{"formula": "α-quartz SiO2", "case": "tin-on-silicon substitution next to a phosphorus-on-silicon substitution (Sn_Si–P_Si), overall spin moment 1 μB when the defect charge is 0, 0 μB when it is -1, metastable arrangement when it is 0", "xc": "r²SCAN", "remark": "this method missed its lab check", "trap level Et − Ev (0/-) [eV]": 4.18, "trap depth Ec − Et (0/-) [eV]": 2.43}
{"formula": "ordered Hf0.5Zr0.5O2", "sg": "Pc", "case": "interstitial hydrogen atom next to an oxygen monovacancy (H_i–V_O), O site, 1 Hf + 2 Zr neighbours at a mean 2.11 Å, net moment 1 μB at charge -2 and 0 μB at charge -3", "xc": "HISS", "remark": "the host itself traps this carrier about as well; this method missed its lab check", "trap level Et − Ev (2-/3-) [eV]": 6.16, "trap depth Ec − Et (2-/3-) [eV]": 0.33}
{"formula": "c-In2O3", "case": "interstitial hydrogen atom next to a zinc-on-indium substitution (H_i–Zn_In), In site in a shell of 6 O, mean radius 2.19 Å, charge states +1 and 0 with net moments of 1 μB and 0 μB respectively, the +1 state being metastable", "xc": "r²SCAN", "remark": "the host itself traps this carrier about as well; this method missed its lab check", "trap level Et − Ev (+/0) [eV]": 0.08, "trap depth Ec − Et (+/0) [eV]": 1.59}
{"formula": "ordered Ga0.75Al0.25P", "sg": "P-43m", "case": "interstitial chlorine atom (Cl_i), alloy with ordered site occupancies", "xc": "DD-RSH-CAM", "remark": "a lower state may be missing; this method missed its lab check", "trap level Et − Ev (+/-) [eV]": 1.47, "trap depth Ec − Et (+/-) [eV]": 0.90}
{"formula": "rutile TiO2", "sg": "P4_2/mnm", "case": "ruthenium-on-titanium substitution (Ru_Ti), total spin moment of 2 μB in the 0 charge state and 1 μB in the -1 charge state", "xc": "HSE06", "remark": "depends on the cell's size", "trap level Et − Ev (0/-) [eV]": 2.16, "trap depth Ec − Et (0/-) [eV]": 1.26}
{"formula": "β-Si3N4", "case": "nitrogen monovacancy next to a boron-on-silicon substitution (V_N–B_Si), nitrogen site having 3 silicon neighbours, mean distance 1.73 Å, excess of spin-up over spin-down worth 1 μB at charge +1 and 0 μB at charge 0", "xc": "DD-r2SCAN", "remark": "one charge is never the lowest (negative U)", "trap level Et − Ev (+/0) [eV]": 1.42, "trap depth Ec − Et (+/0) [eV]": 5.53}
{"formula": "cubic TiSrO3", "case": "gadolinium-on-titanium substitution (Gd_Ti)", "xc": "HSE06", "remark": "the host's gap is unsure; not checked against measurements; 4f levels left out", "trap level Et − Ev (+/-) [eV]": 0.68, "trap depth Ec − Et (+/-) [eV]": 2.65}
{"formula": "WO3", "sg": "P21/c", "case": "Ce on W's site", "xc": "HSE06", "remark": "less sure for a partly filled d or f shell; the host's gap is unsure; not checked against measurements", "trap level Et − Ev (2+/0) [eV]": 1.15, "trap depth Ec − Et (2+/0) [eV]": 2.01, "trap level Et − Ev (0/2-) [eV]": 1.48, "trap depth Ec − Et (0/2-) [eV]": 1.69}
{"formula": "ordered Mg0.5Zn0.5Se", "sg": "P-4m2", "case": "germanium-on-magnesium substitution (Ge_Mg), alloy with ordered site occupancies", "xc": "G₀W₀@r2SCAN + r2SCAN+rVV10 relaxation energies", "remark": "the host's gap may be too narrow; not converged with the cell's size; not checked against measurements", "trap level Et − Ev (2+/+) [eV]": 1.64, "trap level Et − Ev (+/0) [eV]": 1.89}
{"formula": "HfSiO4", "sg": "I4_1/amd", "case": "interstitial zinc atom (Zn_i)", "xc": "r2SCAN with HSE06 band edges", "remark": "a lower state may be missing; the host's gap may be too narrow", "trap level Et − Ev (0/2-) [eV]": 5.96, "trap depth Ec − Et (0/2-) [eV]": 1.28}
{"formula": "rock salt MgO", "case": "lithium-on-magnesium substitution (Li_Mg), total spin moment of 1 μB in the 0 charge state and 0 μB in the -1 charge state", "xc": "HISS", "remark": "this method missed its lab check", "trap level Et − Ev (0/-) [eV]": 0.84, "trap depth Ec − Et (0/-) [eV]": 6.97, "experimental value": "MgO (Fm-3m): defect level above the valence band 0.69 eV (single crystal, for Li, acceptor, Li on Mg site, thermal activation energy, thermally stimulated depolarisation)"}
{"formula": "BN", "sg": "F-43m", "case": "Be on B's site next to Mg on B's site, in its lowest form at each charge", "xc": "HSE06", "remark": "not checked against measurements", "trap level Et − Ev (0/-) [eV]": 0.53, "pressure coefficient of ε(0/-1) − EV [meV/GPa]": 1, "shift per unit pressure of the (0/-1) trap depth measured from the conduction band edge, EC − ET [meV/GPa]": 2}
{"formula": "wurtzite ZnO", "sg": "P6_3mc", "case": "oxygen monovacancy next to an indium-on-zinc substitution (V_O–In_Zn), overall spin moment 0 μB when the defect charge is +3, 1 μB when it is +2, metastable arrangement when it is +3", "xc": "HSE06", "remark": "one charge is never the lowest (negative U); the pair isn't bound at some charges", "trap level Et − Ev (3+/2+) [eV]": 0.48, "trap depth Ec − Et (3+/2+) [eV]": 2.06}
{"formula": "Ta3N5", "sg": "Cmcm", "case": "interstitial iron atom (Fe_i)", "xc": "DD-RSH-CAM", "remark": "a lower state may be missing; less sure for a partly filled d or f shell; this method missed its lab check", "trap level Et − Ev (3+/2+) [eV]": 0.76, "trap depth Ec − Et (3+/2+) [eV]": 1.55}
{"formula": "2H-AlN", "case": "aluminum monovacancy next to a gallium-on-aluminum substitution (V_Al–Ga_Al), total spin moment of 2 μB in the -1 charge state and 1 μB in the -2 charge state", "xc": "HSE06", "trap level Et − Ev (-/2-) [eV]": 2.36, "trap depth Ec − Et (-/2-) [eV]": 3.23}
{"formula": "galena (PbS)", "sg": "Fm-3m", "case": "interstitial oxygen atom (O_i)", "xc": "r2SCAN+rVV10 with HSE06 band edges", "remark": "a lower state may be missing; spin-orbit coupling matters here, and is left out; this method missed its lab check", "trap level Et − Ev (0/2-) [eV]": 0.23, "trap depth Ec − Et (0/2-) [eV]": 0.57}
{"formula": "rutile GeO2", "sg": "P4_2/mnm", "case": "rhodium-on-germanium substitution (Rh_Ge)", "xc": "r2SCAN with HSE06 band edges", "remark": "less sure for a partly filled d or f shell; the host's gap may be too narrow", "trap level Et − Ev (+/0) [eV]": 1.16, "trap depth Ec − Et (+/0) [eV]": 2.59, "trap level Et − Ev (0/-) [eV]": 2.35, "trap depth Ec − Et (0/-) [eV]": 1.41}
{"formula": "Mg3CdTe4", "sg": "P-43m", "case": "Pd on Mg's site, an ordered alloy", "xc": "r2SCAN+rVV10 with HSE06 band edges", "remark": "spin-orbit coupling matters here, and is left out; less sure for a partly filled d or f shell; the host's gap may be too narrow", "trap level Et − Ev (+/0) [eV]": 0.59, "trap depth Ec − Et (+/0) [eV]": 2.16, "trap level Et − Ev (0/-) [eV]": 1.44, "trap depth Ec − Et (0/-) [eV]": 1.32, "trap level Et − Ev (-/2-) [eV]": 2.38, "trap depth Ec − Et (-/2-) [eV]": 0.37}
{"formula": "zinc blende GaP", "case": "rhodium-on-gallium substitution (Rh_Ga), overall spin moment 2 μB when the defect charge is 0, 3 μB when it is -1, metastable arrangement when it is 0", "xc": "DD-r2SCAN", "trap level Et − Ev (0/-) [eV]": 0.95, "trap depth Ec − Et (0/-) [eV]": 1.40}
{"formula": "β-Ga2O3", "case": "zinc-on-gallium substitution (Zn_Ga), Ga site in a shell of 4 O, mean radius 1.84 Å, charge states 0 and -1 with net moments of 1 μB and 0 μB respectively, the -1 state being metastable", "xc": "r²SCAN", "remark": "this method missed its lab check", "trap level Et − Ev (0/-) [eV]": 0.40, "trap depth Ec − Et (0/-) [eV]": 2.62, "experimental value": "Ga2O3 (β, C2/m): defect level above the valence band 0.79 eV (film, for Zn, deep acceptor, Zn on Ga site, Mg-Zn co-doped, optical absorption)"}
{"formula": "4H-SiC", "case": "vanadium-on-silicon substitution next to a beryllium-on-silicon substitution, ground-state structure at each charge state q", "xc": "DD-r2SCAN", "remark": "not checked against measurements", "trap level Et − Ev (0/-) [eV]": 0.81, "pressure coefficient of ε(0/-1) − EV [meV/GPa]": -4, "shift per unit pressure of the (0/-1) trap depth measured from the conduction band edge, EC − ET [meV/GPa]": 7}
{"formula": "Si_Mo in free-standing monolayer MoSi2N4", "xc": "r2SCAN+rVV10", "remark": "such values missed their lab check", "trap level Et − Ev (+/0) [eV]": -0.11}
{"formula": "rhombohedral AlLaO3", "sg": "R-3c", "case": "zinc-on-aluminum substitution (Zn_Al), ground-state structure at each charge state q", "xc": "DD-r2SCAN", "remark": "not checked against measurements", "trap level Et − Ev (0/-) [eV]": 0.85}
{"formula": "Re on In's site in free-standing monolayer InSe", "xc": "dielectric-dependent range-separated hybrid r2SCAN", "remark": "such values missed their lab check", "trap level Et − Ev (+/0) [eV]": 1.22, "trap depth Ec − Et (+/0) [eV]": 1.96, "defect level ε(+1/0) with respect to the vacuum level [eV]": -5.72, "trap level Et − Ev (0/-) [eV]": 2.49, "trap depth Ec − Et (0/-) [eV]": 0.69, "defect level ε(0/-1) with respect to the vacuum level [eV]": -4.46}
{"formula": "ordered AlSb0.75As0.25", "sg": "P-43m", "case": "interstitial titanium atom (Ti_i), alloy with ordered site occupancies", "xc": "DD-RSH-CAM", "remark": "a lower state may be missing; spin-orbit coupling matters here, and is left out; less sure for a partly filled d or f shell; this method missed its lab check", "trap level Et − Ev (2+/+) [eV]": 0.63, "trap depth Ec − Et (2+/+) [eV]": 0.85}
{"formula": "cristobalite-like GeSe2", "sg": "I-42d", "case": "lead-on-germanium substitution (Pb_Ge)", "xc": "HSE06", "remark": "spin-orbit coupling matters here, and is left out; the host's gap may be too narrow", "trap level Et − Ev (0/2-) [eV]": 1.71, "trap depth Ec − Et (0/2-) [eV]": 0.74}
{"formula": "C", "sg": "Fd-3m", "case": "substitutional vanadium dopant, total spin moment of 0 μB in the +1 charge state and 1 μB in the 0 charge state", "xc": "r²SCAN", "remark": "this method missed its lab check", "trap level Et − Ev (+/0) [eV]": 0.99, "trap depth Ec − Et (+/0) [eV]": 3.37}
{"formula": "bixbyite Y2O3", "case": "silicon-on-yttrium substitution (Si_Y), Y site in a shell of 6 O, mean radius 2.28 Å, charge states 0 and -1 with net moments of 1 μB and 0 μB respectively, the -1 state being metastable", "xc": "HSE06", "remark": "one charge is never the lowest (negative U); the host itself traps this carrier about as well", "trap level Et − Ev (0/-) [eV]": 5.58, "trap depth Ec − Et (0/-) [eV]": 0.08}
{"formula": "diamond-cubic Ge", "sg": "Fd-3m", "case": "substitutional tungsten dopant (W_Ge), total spin moment of 2 μB in the 0 charge state and 1 μB in the -1 charge state", "xc": "DD-r2SCAN", "remark": "the spin is unsure", "trap level Et − Ev (0/-) [eV]": 0.69, "trap depth Ec − Et (0/-) [eV]": 0.01}
{"formula": "α-Al2O3", "sg": "R-3c", "case": "chlorine-on-oxygen substitution next to a carbon-on-oxygen substitution (Cl_O–C_O), ground-state structure at each charge state q", "xc": "r²SCAN", "remark": "not checked against measurements", "trap level Et − Ev (+/0) [eV]": 2.64, "pressure coefficient of ε(+1/0) − EV [meV/GPa]": 7, "shift per unit pressure of the (+1/0) trap depth measured from the conduction band edge, EC − ET [meV/GPa]": 42}
{"formula": "diamond cubic Si", "sg": "Fd-3m", "case": "Al on Si's site next to Ga on Si's site, net spin 1 μB at charge -1 and 0 μB at charge -2", "xc": "HISS", "remark": "the pair isn't bound at some charges; this method missed its lab check", "trap level Et − Ev (-/2-) [eV]": 1.18, "trap depth Ec − Et (-/2-) [eV]": 0.24}
{"formula": "Pt-site Mn in free-standing 1T-PtSe2 single layer", "xc": "rev-vdW-DF2", "remark": "such values missed their lab check", "trap level Et − Ev (0/-) [eV]": 1.53, "trap depth Ec − Et (0/-) [eV]": -0.23, "defect level ε(0/-1) with respect to the vacuum level [eV]": -4.33, "trap level Et − Ev (-/2-) [eV]": 2.26, "trap depth Ec − Et (-/2-) [eV]": -0.96, "defect level ε(-1/-2) with respect to the vacuum level [eV]": -3.60}